Relaxed structures from a DFT study of these cases:
- C on O's site with added F near the interface of amorphous HfO2 on amorphous InGaZnO4
- C on O's site near the interface of amorphous HfO2 on amorphous InGaZnO4

They can include metastable forms and reference structures, such as a clean host or a free molecule. Learned potentials proposed many of the starting structures, and made any amorphous part.

A periodic cell (CGa20Hf40In20O159Zn20, charge +1, net moment 1 μB), relaxed in r2SCAN:
260
Lattice="11 0 0 0 11 0 0 0 26.3517" pbc="T T T"
O 7.881 1.092 0.084
O 6.045 8.433 0.097
In 1.712 9.347 0.228
O 4.382 5.721 0.439
O 5.195 0.111 0.49
Ga 0.857 4.346 0.711
O 3.43 8.303 0.664
In 9.586 2.13 0.911
O 10.382 5.614 0.898
Zn 5.227 2.037 0.987
O 0.2 7.981 1.133
O 7.632 9.791 1.539
O 7.2 5.462 1.605
Zn 6.981 7.529 1.562
In 4.848 9.586 1.833
In 1.905 1.054 1.921
In 9.698 9.556 1.867
O 0.755 10.308 1.874
O 0.719 2.831 1.977
O 1.834 5.362 1.998
Zn 7.258 0.611 2.084
O 3.66 2.187 2.222
Ga 8.989 5.517 2.236
In 3.611 6.638 2.157
O 8.766 7.456 2.332
O 6.543 2.431 2.46
Ga 0.641 6.778 2.481
O 9.232 0.884 2.678
O 9.197 3.673 2.655
Zn 6.109 4.275 2.654
O 5.346 7.745 2.768
Zn 2.962 3.826 2.89
O 3.227 10.472 2.865
O 1.994 7.823 3.141
O 5.864 10.853 3.449
O 4.54 4.926 3.478
Ga 1.649 9.62 3.584
Zn 4.281 0.992 3.732
O 10.458 5.931 3.654
Zn 8.091 2.478 3.845
In 0.093 3.842 3.788
O 10.303 9.285 3.935
O 1.233 0.603 4.115
O 7.647 5.91 4.479
In 9.087 7.596 4.516
In 10.188 0.369 4.591
O 1.999 3.974 4.585
In 5.759 7.071 4.697
Ga 6.807 10.316 4.906
O 3.667 6.779 5.041
O 7.222 8.57 5.034
O 10.222 2.604 5.195
O 8.181 0.562 5.27
O 6.918 3.071 5.317
O 3.773 1.74 5.449
O 2.061 9.407 5.463
In 3.641 4.743 5.588
Ga 7.275 4.765 5.862
In 2.03 0.606 6.089
Zn 5.441 2.101 6.214
Ga 3.001 7.996 6.191
O 5.64 5.52 6.328
O 5.986 0.058 6.435
O 9.919 7.52 6.457
O 10.949 10.738 6.511
Zn 0.388 8.799 6.733
O 4.724 8.467 6.837
Ga 10.678 3.018 6.926
Ga 7.781 0.959 7.075
O 0.103 4.737 7.383
O 8.357 4.938 7.361
O 1.8 7.398 7.439
Ga 9.821 6.086 7.545
O 1.024 1.891 7.619
O 3.267 4.363 7.622
Ga 4.846 10.143 7.571
Zn 5.556 6.913 7.715
O 3.112 10.74 7.741
O 9.203 2.17 7.764
O 6.519 2.149 7.927
Zn 1.755 5.563 8.092
O 8.438 10.587 8.12
In 10.406 0.362 8.457
O 7.179 7.239 8.694
In 7.852 3.535 8.838
O 0.592 9.515 8.845
Zn 2.137 2.182 9.117
O 5.639 10.439 9.209
Ga 4.18 4.434 9.299
O 4.573 6.289 9.28
O 10.277 6.593 9.31
In 7.602 9.142 9.28
Ga 2.361 9.943 9.265
O 4.068 2.555 9.602
Zn 5.809 1.421 9.658
O 3.645 8.779 9.883
Ga 10.932 8.251 10.043
O 6.195 4.331 10.063
O 2.386 5.347 10.083
O 2.242 0.395 10.351
O 10.051 0.947 10.397
Ga 3.143 7.062 10.532
O 8.943 3.901 10.573
In 6.339 6.542 10.566
O 9.309 8.919 10.557
Ga 9.594 5.649 10.76
O 1.43 2.73 10.883
Ga 4.93 9.678 10.97
In 8.114 0.778 11.149
O 1.419 7.854 11.057
O 6.51 8.684 11.076
Zn 0.622 0.584 11.518
In 3.361 1.892 11.591
Ga 1.688 4.389 11.635
O 8.167 6.373 11.635
C 5.344 0.654 11.808
Zn 6.907 3.633 11.781
O 10.961 5.142 11.867
O 4.538 6.747 11.868
O 3.513 3.975 12.102
In 9.884 3.223 12.494
In 8.624 8.489 12.518
O 0.296 9.927 12.523
O 7.936 2.285 12.721
O 4.169 9.404 12.66
Ga 4.416 5.275 12.947
O 8.235 10.601 12.887
O 5.748 0.752 12.95
Ga 1.065 8.316 12.951
O 10.826 1.548 13.156
O 6.175 4.665 13.228
O 2.695 1.034 13.338
O 10.4 7.456 13.328
O 2.019 6.677 13.436
Zn 5.5 8.284 13.439
O 1.174 3.898 13.564
Zn 7.79 5.902 13.82
O 7.234 7.732 13.814
Zn 10.163 10.751 13.811
O 9.375 4.628 13.99
Hf 0.222 5.716 14.139
Zn 3.274 10.297 14.13
Hf 7.354 0.975 14.544
Hf 1.429 2.091 14.488
O 1.851 8.865 14.71
O 4.218 5.527 14.768
O 5.639 2.322 15.129
Hf 2.977 7.16 15.278
O 4.702 8.258 15.255
O 8.909 10.893 15.319
Hf 5.677 4.283 15.434
O 0.649 0.332 15.492
O 8.396 2.385 15.616
O 7.348 5.27 15.725
O 6.097 10.867 15.721
O 1.628 5.678 15.82
O 2.856 2.628 15.858
O 0.046 2.807 15.894
O 10.183 6.022 15.908
O 3.351 10.747 16.026
Hf 9.191 4.259 16.205
Hf 9.949 1.152 16.502
Hf 4.517 1.284 16.533
Hf 5.831 9.06 16.749
Hf 1.291 9.767 16.701
O 7.506 8.076 16.908
O 2.393 7.884 17.126
O 10.797 8.277 17.113
O 5.38 4.329 17.362
Hf 0.586 6.431 17.444
Hf 1.761 3.372 17.491
O 10.886 4.353 17.637
O 10.473 10.627 17.777
O 5.076 7.425 17.866
O 5.852 1.497 18.04
O 8.306 4.615 17.969
Hf 6.744 6.122 18.132
Hf 9.033 8.774 18.119
O 9.33 2.008 18.238
O 3.47 2.3 18.264
O 2.243 10.301 18.331
O 2.11 5.164 18.547
O 5.1 9.945 18.497
O 7.96 10.429 18.535
O 1.024 2.021 18.69
Hf 3.54 8.523 18.996
Hf 5.216 3.239 19.157
O 8.122 7.2 19.178
Hf 9.83 3.794 19.294
O 10.588 6.14 19.309
Hf 9.674 0.448 19.6
Hf 6.314 0.274 19.734
Hf 2.558 0.866 19.682
O 5.846 5.322 19.702
O 1.662 7.792 19.675
O 9.98 8.955 19.952
O 6.843 2.527 20.166
O 4.56 1.295 20.373
Hf 1.385 5.782 20.371
O 8.645 4.798 20.541
O 0.509 0.185 20.599
O 4.267 7.619 20.635
O 2.995 9.946 20.599
O 9.703 2.214 20.714
O 0.423 4.056 20.734
O 4.158 3.854 20.787
O 8.119 0.186 20.899
Hf 9.258 6.713 20.896
Hf 0.79 9.141 21.023
O 2.268 2.008 21.392
O 5.984 9.948 21.431
Hf 4.676 5.747 21.575
Hf 7.529 3.572 21.729
O 0.159 7.042 21.741
O 7.901 7.851 21.845
Hf 0.373 2.247 21.859
O 2.554 5.959 21.981
Hf 4.179 9.25 22.239
Hf 4.124 2.356 22.317
O 6.511 5.233 22.282
Hf 7.9 9.801 22.374
O 2.076 8.71 22.593
O 10.065 9.567 22.562
O 4.035 0.247 22.839
O 6.168 2.446 22.888
O 8.954 5.668 22.865
O 5.08 7.421 23.076
O 8.75 2.888 23.198
O 4.149 4.305 23.209
Hf 1.53 6.983 23.441
O 0.605 0.826 23.45
O 0.425 3.406 23.515
Hf 7.249 6.757 23.55
O 8.516 0.147 24.015
O 7.255 8.797 24.106
O 3.262 2.137 24.301
Hf 9.713 4.418 24.299
Hf 10.399 10.425 24.362
Hf 7.345 1.994 24.548
O 3.953 9.291 24.503
O 6.122 0.33 24.584
O 0.094 6.032 24.595
O 2.945 6.362 24.706
Hf 4.128 0.261 24.866
O 5.873 5.875 24.861
O 0.608 8.642 24.882
Hf 1.206 2.072 24.998
Hf 3.997 4.362 25.174
O 8.468 6.405 25.27
Hf 4.571 7.448 25.294
O 8.233 3.634 25.526
O 5.563 3.099 25.753
Hf 7.275 10.042 25.79
O 10.811 0.799 25.927
O 10.729 3.345 25.918
Hf 10.153 7.281 25.862
O 9.302 9.27 25.91
O 2.253 3.702 26.015
O 2.393 0.405 26.128
Zn 6.889 4.868 26.153

A periodic cell (CGa20Hf40In20O159Zn20, charge +1, net moment 1 μB), relaxed in r2SCAN:
260
Lattice="11 0 0 0 11 0 0 0 26.3517" pbc="T T T"
O 7.865 1.067 0.069
O 6.049 8.431 0.108
In 1.716 9.342 0.232
O 5.182 0.108 0.47
O 4.39 5.728 0.457
Ga 0.881 4.368 0.71
O 3.43 8.293 0.676
In 9.536 2.192 0.874
O 10.392 5.639 0.912
Zn 5.214 2.038 0.973
O 0.206 7.999 1.119
O 7.638 9.8 1.543
O 7.212 5.505 1.632
Zn 6.995 7.575 1.603
In 4.827 9.596 1.823
In 1.882 1.072 1.902
In 9.702 9.579 1.86
O 0.736 10.333 1.857
Zn 7.251 0.63 2.047
O 0.747 2.871 1.985
O 1.846 5.395 1.986
O 3.657 2.179 2.197
In 3.626 6.641 2.207
Ga 9 5.56 2.262
O 8.797 7.499 2.337
O 6.579 2.47 2.368
Ga 0.643 6.794 2.467
O 9.219 3.714 2.644
Zn 6.109 4.291 2.644
O 9.216 0.947 2.679
O 5.358 7.78 2.786
O 3.2 10.48 2.845
Zn 2.933 3.81 2.863
O 1.971 7.859 3.137
O 4.518 4.893 3.441
O 5.854 10.899 3.402
Ga 1.607 9.649 3.581
Zn 4.228 0.979 3.718
O 10.469 5.964 3.666
Zn 8.107 2.502 3.782
In 0.092 3.865 3.795
O 10.333 9.338 3.935
O 1.233 0.65 4.113
O 7.673 5.994 4.483
In 9.127 7.643 4.528
In 10.198 0.426 4.595
O 1.994 3.994 4.569
In 5.78 7.176 4.739
Ga 6.845 10.383 4.834
O 3.659 6.795 4.923
O 7.274 8.649 5.009
O 10.222 2.654 5.227
O 6.901 3.161 5.184
O 8.201 0.616 5.279
O 3.758 1.767 5.425
O 2.076 9.455 5.441
In 3.654 4.774 5.526
Ga 7.284 4.816 5.826
Zn 5.488 2.132 6.043
In 2.027 0.646 6.105
Ga 2.972 7.987 6.086
O 5.966 0.099 6.324
O 5.646 5.569 6.287
O 9.912 7.57 6.489
O 10.966 10.769 6.517
O 4.744 8.414 6.695
Zn 0.399 8.838 6.779
Ga 10.64 3.077 6.966
Ga 7.784 0.963 7.091
O 8.331 4.956 7.352
O 1.809 7.461 7.396
Ga 4.855 10.089 7.413
O 3.252 4.542 7.548
O 0.047 4.795 7.463
O 0.992 1.938 7.649
Ga 9.756 6.15 7.59
Zn 5.553 6.911 7.716
O 3.147 10.733 7.724
O 6.505 2.199 7.818
O 9.177 2.206 7.802
Zn 1.718 5.641 8.07
O 8.464 10.64 8.176
In 10.431 0.406 8.465
O 7.19 7.238 8.682
In 7.775 3.57 8.838
O 0.606 9.556 8.882
O 5.719 10.415 8.979
Zn 5.295 1.356 9.128
Zn 1.994 2.205 9.239
Ga 4.111 4.517 9.242
O 4.558 6.361 9.282
In 7.533 9.167 9.25
Ga 2.409 9.973 9.289
O 10.209 6.693 9.355
O 3.906 2.668 9.47
O 3.686 8.866 10.006
O 6.149 4.34 10.053
O 2.38 5.392 10.092
Ga 10.88 8.351 10.107
O 2.252 0.443 10.339
O 10.136 0.998 10.43
O 8.918 3.874 10.569
In 6.328 6.547 10.568
Ga 3.157 7.128 10.561
O 9.251 9.082 10.628
O 6.505 1.369 10.795
Ga 9.585 5.626 10.751
O 1.389 2.717 11.008
O 1.391 7.891 11.074
O 6.504 8.7 11.072
Ga 4.984 9.826 11.141
In 8.446 0.527 11.409
C 5.381 0.765 11.413
Zn 0.751 0.627 11.626
Ga 1.693 4.404 11.646
O 8.17 6.38 11.618
In 3.53 1.884 11.661
Zn 6.787 3.352 11.746
O 10.949 5.135 11.866
O 4.546 6.743 11.885
O 3.486 3.976 12.123
In 9.886 3.203 12.47
O 0.255 9.928 12.543
In 8.555 8.401 12.561
O 7.98 2.152 12.802
O 4.2 9.402 12.785
Ga 4.455 5.248 12.923
Ga 1.047 8.306 12.962
O 7.997 10.449 13.059
O 10.766 1.517 13.218
O 6.17 4.525 13.175
O 2.583 0.979 13.3
O 10.376 7.453 13.339
O 1.993 6.665 13.439
Zn 5.491 8.246 13.509
O 1.153 3.902 13.588
Zn 7.75 5.761 13.751
O 7.184 7.583 13.836
O 9.376 4.583 13.991
Zn 10.326 10.673 14.001
Hf 0.201 5.705 14.144
Zn 3.255 10.308 14.164
Hf 1.425 2.11 14.479
Hf 7.41 0.925 14.616
O 4.242 5.51 14.744
O 1.825 8.842 14.73
O 5.649 2.24 15.056
Hf 2.967 7.127 15.274
O 4.689 8.208 15.328
Hf 5.654 4.216 15.416
O 8.972 10.86 15.383
O 0.671 0.302 15.524
O 8.421 2.336 15.692
O 7.331 5.18 15.697
O 6.1 10.815 15.723
O 2.879 2.615 15.836
O 1.623 5.648 15.825
O 0.08 2.782 15.929
O 10.175 5.999 15.916
O 3.349 10.724 16.058
Hf 9.178 4.242 16.212
Hf 4.521 1.254 16.524
Hf 9.99 1.147 16.573
Hf 1.292 9.721 16.731
Hf 5.831 9.024 16.784
O 7.509 8.038 16.922
O 2.387 7.844 17.135
O 10.791 8.247 17.131
O 5.36 4.256 17.343
Hf 1.76 3.345 17.484
Hf 0.584 6.399 17.455
O 10.876 4.328 17.652
O 10.478 10.595 17.821
O 5.082 7.391 17.911
O 5.845 1.458 18.032
O 8.299 4.6 17.975
Hf 9.029 8.744 18.14
Hf 6.742 6.093 18.152
O 9.324 1.981 18.291
O 3.46 2.263 18.256
O 2.244 10.254 18.352
O 5.096 9.911 18.522
O 2.103 5.136 18.553
O 7.954 10.396 18.554
O 1.018 1.974 18.659
Hf 3.541 8.487 19.015
Hf 5.203 3.201 19.156
O 8.111 7.172 19.196
Hf 9.825 3.78 19.316
O 10.583 6.114 19.324
Hf 9.663 0.42 19.638
Hf 6.305 0.244 19.745
Hf 2.554 0.834 19.68
O 5.841 5.273 19.702
O 1.66 7.763 19.684
O 9.973 8.915 19.976
O 6.835 2.491 20.155
O 4.551 1.271 20.368
Hf 1.384 5.759 20.381
O 0.504 0.162 20.61
O 8.64 4.78 20.562
O 2.992 9.917 20.611
O 0.428 4.025 20.727
O 4.261 7.586 20.656
O 9.688 2.197 20.756
O 4.148 3.829 20.79
O 8.104 0.169 20.917
Hf 9.258 6.703 20.917
Hf 0.791 9.115 21.037
O 2.264 1.987 21.378
O 5.977 9.926 21.44
Hf 4.67 5.715 21.59
Hf 7.51 3.539 21.723
O 0.165 7.024 21.752
O 7.889 7.839 21.848
Hf 0.377 2.225 21.866
O 2.548 5.93 21.994
Hf 4.112 2.334 22.32
O 6.512 5.21 22.285
Hf 4.177 9.225 22.252
Hf 7.892 9.788 22.393
O 2.076 8.689 22.602
O 10.06 9.556 22.572
O 4.024 0.224 22.836
O 6.145 2.416 22.87
O 8.964 5.685 22.877
O 5.085 7.397 23.09
O 8.69 2.916 23.246
O 4.151 4.29 23.217
O 0.607 0.817 23.455
O 0.398 3.398 23.51
Hf 7.242 6.743 23.546
Hf 1.534 6.965 23.456
O 8.507 0.131 24.016
O 7.254 8.772 24.117
O 3.245 2.116 24.286
Hf 9.704 4.419 24.319
Hf 10.391 10.428 24.368
O 3.948 9.272 24.512
O 6.113 0.308 24.566
Hf 7.29 2.006 24.576
O 0.094 6.027 24.607
O 2.954 6.349 24.714
Hf 4.115 0.247 24.861
O 5.877 5.848 24.874
O 0.605 8.639 24.884
Hf 1.202 2.078 25.001
Hf 4.023 4.364 25.185
O 8.469 6.362 25.281
Hf 4.576 7.436 25.32
O 8.263 3.598 25.615
O 5.573 3.056 25.705
Hf 7.27 10.037 25.785
O 10.782 0.832 25.921
O 10.756 3.378 25.919
Hf 10.152 7.285 25.866
O 9.295 9.264 25.907
O 2.277 3.696 26.019
O 2.374 0.399 26.117
Zn 6.969 4.931 26.169

A periodic cell (CGa20Hf40In20O159Zn20, charge +2), relaxed in r2SCAN:
260
Lattice="11 0 0 0 11 0 0 0 26.3517" pbc="T T T"
O 7.825 1.067 0.056
O 6.002 8.437 0.097
In 1.675 9.364 0.26
O 5.182 0.117 0.426
O 4.341 5.742 0.425
Ga 0.817 4.408 0.708
O 3.395 8.316 0.666
In 9.476 2.205 0.872
O 10.301 5.614 0.856
Zn 5.183 2.041 0.956
O 0.173 7.993 1.15
O 7.605 9.801 1.543
O 7.163 5.48 1.638
Zn 6.964 7.537 1.552
In 4.868 9.605 1.793
In 1.861 1.114 1.864
In 9.679 9.576 1.903
O 0.723 10.349 1.89
Zn 7.232 0.62 2.05
O 0.746 2.916 1.984
O 1.801 5.476 1.957
O 3.644 2.23 2.175
Ga 8.963 5.543 2.241
In 3.608 6.676 2.172
O 6.588 2.461 2.289
O 8.751 7.478 2.307
Ga 0.645 6.867 2.542
O 9.211 0.95 2.679
O 9.2 3.706 2.657
Zn 6.108 4.242 2.706
O 5.35 7.781 2.742
O 3.251 10.58 2.699
Zn 2.881 3.86 2.781
O 1.975 7.929 3.193
O 4.497 4.938 3.391
O 5.852 10.907 3.421
Ga 1.815 9.746 3.592
Zn 4.249 1.044 3.701
O 10.449 5.974 3.65
Zn 8.1 2.438 3.751
In 0.055 3.868 3.804
O 10.208 9.314 3.987
O 1.279 0.626 4.119
O 1.975 4.008 4.503
O 7.66 5.89 4.464
In 9.057 7.587 4.514
In 10.245 0.397 4.596
In 5.791 7.066 4.654
Ga 6.847 10.321 4.819
O 3.702 6.872 4.902
O 7.202 8.573 5.011
O 6.811 3.08 5.053
O 8.234 0.52 5.274
O 10.313 2.594 5.253
O 2.598 9.67 5.347
O 3.826 1.79 5.443
In 3.627 4.819 5.424
Ga 7.241 4.673 5.793
In 2.127 0.662 6.136
Ga 3.045 8.055 6.091
Zn 5.537 2.058 6.167
O 5.631 5.495 6.234
O 6.021 10.989 6.377
O 9.761 7.503 6.495
O 0.112 10.676 6.501
Zn 0.207 8.78 6.68
Ga 10.758 3.053 6.984
O 4.752 8.311 6.964
Ga 7.873 0.776 7.097
O 1.663 7.647 7.199
O 8.241 4.715 7.323
O 3.009 4.973 7.343
Ga 4.827 10.07 7.386
O 10.812 4.81 7.501
O 1.104 1.904 7.706
O 9.347 1.987 7.749
Ga 9.372 6.183 7.685
Zn 5.724 6.771 7.717
O 6.694 2.097 7.789
Zn 1.372 5.862 7.86
O 3.236 10.797 7.863
O 8.621 10.385 8.08
In 10.557 0.341 8.453
O 7.628 6.945 8.526
In 8.144 3.299 8.871
O 3.864 2.907 9.026
Ga 3.737 4.702 9.009
O 5.845 10.147 9.002
O 0.789 9.668 9.097
O 5.006 5.978 9.328
O 10.385 6.788 9.318
In 7.774 8.903 9.256
Zn 2.155 2.138 9.379
Ga 2.592 10.043 9.439
Zn 5.447 2.072 9.481
C 6.15 0.213 9.709
O 2.223 5.554 9.83
O 3.656 8.642 9.998
Ga 10.98 8.406 10.153
O 6.623 3.689 10.26
O 9.505 3.865 10.337
O 7.172 0.034 10.419
O 10.32 0.913 10.448
In 6.75 5.941 10.428
O 2.697 0.452 10.607
Ga 10.027 5.591 10.694
Ga 2.847 7.054 10.663
O 9.335 9.024 10.745
O 6.608 8.091 10.825
O 1.208 2.715 10.943
O 1.321 7.901 11.284
Ga 4.979 8.639 11.389
In 8.947 0.122 11.642
Zn 1.005 0.734 11.633
O 8.485 6.152 11.579
Ga 1.864 4.222 11.675
O 3.667 4.303 11.736
O 0.269 5.206 11.955
O 4.213 7.019 11.951
In 4.358 1.044 12.09
Zn 6.36 2.819 12.073
In 9.939 3.104 12.28
In 8.698 8.143 12.633
O 0.323 9.999 12.583
O 8.095 1.899 12.738
O 4.845 9.925 12.669
Ga 4.467 5.434 12.873
O 6.136 4.527 13.075
O -0.001 1.586 13.228
Ga 1.038 8.364 13.158
O 8.088 10.175 13.199
O 10.464 7.408 13.473
O 2.879 0.791 13.556
O 1.56 3.912 13.583
Zn 7.804 5.602 13.578
O 7.086 7.424 13.626
O 2.032 6.782 13.682
O 9.509 4.477 13.884
Zn 6.212 9.074 13.991
Hf 0.371 5.578 14.146
Zn 10.708 10.78 14.162
Hf 1.649 2.128 14.455
Zn 3.456 10.132 14.472
Hf 7.7 0.887 14.661
O 4.289 5.577 14.719
O 1.842 8.957 14.886
O 5.878 2.19 15.115
O 4.587 8.443 15.146
Hf 5.665 4.211 15.325
O 9.334 0.011 15.436
Hf 3.042 7.119 15.442
O 6.558 10.442 15.429
O 7.344 5.16 15.524
O 0.941 0.369 15.697
O 8.641 2.375 15.76
O 3.061 2.785 15.811
O 0.335 2.898 15.827
O 10.24 5.986 15.829
O 1.7 5.514 15.959
Hf 9.13 4.323 16.143
O 4.046 10.744 16.27
Hf 4.567 1.552 16.626
Hf 10.275 1.349 16.736
Hf 5.605 9.196 16.853
Hf 1.031 9.641 16.855
O 7.277 8.063 17.019
O 2.155 7.824 17.193
O 10.56 8.198 17.18
O 5.371 4.202 17.258
Hf 1.786 3.495 17.389
Hf 0.473 6.38 17.465
O 10.775 4.293 17.639
O 4.771 7.438 17.666
O 8.208 4.749 17.89
O 10.401 10.607 17.884
O 5.843 1.47 18.097
Hf 6.658 6.188 18.1
Hf 8.85 8.778 18.196
O 0.987 1.895 18.308
O 3.423 2.412 18.296
O 2.229 10.262 18.26
O 9.265 2.01 18.361
O 1.999 5.205 18.599
O 7.838 10.453 18.625
O 5.064 9.843 18.723
Hf 3.384 8.511 19.041
Hf 5.182 3.301 19.207
O 7.966 7.214 19.241
Hf 9.706 3.84 19.324
O 10.467 6.122 19.317
Hf 2.459 0.873 19.635
O 5.674 5.391 19.612
Hf 9.51 0.458 19.686
O 1.519 7.825 19.737
Hf 6.198 0.246 19.849
O 9.838 8.938 20.008
O 6.776 2.596 20.212
O 4.467 1.312 20.366
Hf 1.266 5.805 20.413
O 8.485 4.837 20.5
O 0.406 0.234 20.556
O 2.86 9.991 20.6
O 0.333 4.032 20.674
O 4.15 7.638 20.658
O 9.574 2.26 20.809
O 4.09 3.881 20.797
Hf 9.157 6.72 20.926
O 7.992 0.223 21
Hf 0.653 9.182 21.087
O 2.173 2.041 21.309
O 5.898 9.936 21.517
Hf 4.569 5.771 21.6
Hf 7.491 3.596 21.798
O 0.048 7.029 21.779
Hf 0.292 2.26 21.881
O 7.84 7.857 21.892
O 2.451 5.967 22
O 6.414 5.258 22.245
Hf 4.038 2.376 22.312
Hf 4.067 9.261 22.263
Hf 7.814 9.804 22.451
O 1.977 8.725 22.603
O 10.027 9.589 22.573
O 3.93 0.265 22.825
O 8.846 5.587 22.845
O 6.071 2.474 22.881
O 4.992 7.423 23.088
O 4.06 4.334 23.205
O 8.633 2.898 23.324
O 0.549 0.842 23.445
O 0.339 3.433 23.509
Hf 1.448 6.998 23.479
Hf 7.172 6.739 23.555
O 8.467 0.1 24.049
O 7.182 8.762 24.14
O 3.193 2.16 24.28
Hf 9.626 4.439 24.38
Hf 10.353 10.438 24.401
O 6.072 0.313 24.515
O 3.883 9.305 24.497
Hf 7.209 2.031 24.606
O 0.013 6.049 24.602
O 2.88 6.379 24.714
Hf 4.071 0.277 24.849
O 5.814 5.855 24.858
O 0.559 8.646 24.911
Hf 1.149 2.099 24.993
Hf 3.946 4.384 25.172
O 8.423 6.364 25.246
Hf 4.516 7.458 25.304
O 5.514 3.072 25.685
O 8.197 3.614 25.675
Hf 7.23 10.054 25.786
O 10.748 0.831 25.927
O 10.706 3.366 25.921
Hf 10.092 7.295 25.897
O 9.252 9.264 25.923
O 2.208 3.73 26.014
O 2.335 0.43 26.1
Zn 6.844 4.909 26.192
